Calculated properties

We ran r2SCAN+rVV10 on Ba5Sb5As2 in C2/m, monoclinic and found that its mean Bader basin volume (Ba) is 29.5 Å³, its mean Bader basin volume (Sb) is 43.2 Å³ and its mean Bader basin volume (As) is 29.9 Å³.

When C15H18NOP in P21, monoclinic is calculated with r2SCAN+rVV10, the mean Bader basin volume (C) is 10.4 Å³, the mean Bader basin volume (H) is 6.8 Å³, the mean Bader basin volume (P) is 20.4 Å³, the mean Bader basin volume (O) is 13.5 Å³ and the mean Bader basin volume (N) is 13.5 Å³.

We ran r2SCAN meta-GGA on SrSn in Cmcm, orthorhombic and found that its mean Bader basin volume (Sr) is 22.7 Å³ and its mean Bader basin volume (Sn) is 47.1 Å³.

We ran r2SCAN+U on AgCrPuO6 in P-31c, trigonal and found that its mean Bader basin volume (Ag) is 15.6 Å³, its mean Bader basin volume (Cr) is 7.2 Å³, its mean Bader basin volume (Pu) is 13.4 Å³ and its mean Bader basin volume (O) is 12.7 Å³.

When Tl5PaTe5 in C2/m, monoclinic is calculated with r2SCAN+rVV10, the mean Bader basin volume (Tl) is 36.0 Å³, the mean Bader basin volume (Pa) is 23.2 Å³ and the mean Bader basin volume (Te) is 42.0 Å³.

We ran r2SCAN meta-GGA on YTiGe3 in P63/mmc, hexagonal and found that its mean Bader basin volume (Y) is 16.1 Å³, its mean Bader basin volume (Ti) is 10.9 Å³ and its mean Bader basin volume (Ge) is 23.1 Å³.

When KRh2SbAs in I4mm is calculated with r2SCAN meta-GGA, the mean Bader basin volume (K) is 21.2 Å³, the mean Bader basin volume (Rh) is 19.5 Å³, the mean Bader basin volume (Sb) is 32.0 Å³ and the mean Bader basin volume (As) is 24.7 Å³.

When Rh2PdSn4 in C2/m is calculated with r2SCAN meta-GGA, the mean Bader basin volume (Rh) is 19.4 Å³, the mean Bader basin volume (Pd) is 20.1 Å³ and the mean Bader basin volume (Sn) is 20.9 Å³.